Computed values

PBE gives the cation-first GaInPAs/Ga3InAs4 interface with Ga3InAs4 under +0.75% strain (remark: positive if it keeps its carrier in the second material) a ΔECB of 0.211 eV.
r²SCAN gives the cation-first Ga3InAs4/GaAs interface with GaAs under −0.4% strain (remark: positive if it keeps its carrier in the second material) a ΔECB of -0.232 eV.